Calculated properties

PBEsol run on perovskite SrCeO3, stress-free, space group Pnma, pseudocubic axes a ≤ b ≤ c (remark: not checked against measurements) finished: mean interoctahedral B–X–B bond angle = 144.8 °, maximum deviation of the cell angles from 90° = 1.5 °
PBEsol (partly with r2SCAN force constants) + T-matrix and Boltzmann transport run on β-Si3N4 in P63/m, Se on N's site, 2c (on the threefold axis) N site, charge +1, no free-carrier scattering, averaged over directions (remark: the same calculation in r2SCAN missed its lab check on dopants that give free carriers; the defect's scattering is probably a little low; this method makes the pure crystal's conductivity far too high; a defect's relative effect may be much too large) finished: concentration of defects at which the phonon thermal conductivity at room temperature falls by 10% = 4.1e+18 cm⁻³, concentration of defects at which the phonon thermal conductivity at room temperature falls by 50% = 7.1e+19 cm⁻³